hexagonal ruthenium (Ru) (P6_3/mmc), triangular Ru island of 6 atoms on the (0001) surface, unreconstructed, one layer high on the crystal's own sites, 6×6 cell, bounded by A steps (square microfacets) / DFT-PBEsol / E_unrelaxed − E_relaxed: 0.93 eV / average bond distance d_avg within the island: 2.616 Å / mean height ⟨h⟩ measured from the clean terrace: 1.93 Å